1. reaction Ru(cod)(CO)3* → Ru(cod)(CO)2* + CO* on Ru(0001) precovered with 7.5 NH per nm², 1.59 nm² cell, cod: 1,5-cyclooctadiene: optB88-vdW//rev-vdW-DF2 (remark: the same calculation in rev-vdW-DF2 missed its lab check on clean surfaces' barriers; the layer has a lower arrangement that the search missed) energy of the transition state relative to the gas-phase reactant -2.91 eV
2. bond scission CH₃CH(CH₃)OH* → CH₃C(CH₃)OH* + H* on Mo(110) bearing 1.1 coadsorbed toluene per nm², periodic surface cell of 1.75 square nanometres: r2SCAN+rVV10//rev-vdW-DF2 (remark: the same calculation in rev-vdW-DF2 missed its lab check on clean surfaces' barriers; any barrier to entering the layer is left out) energy of the transition state relative to the gas-phase reactant -0.15 eV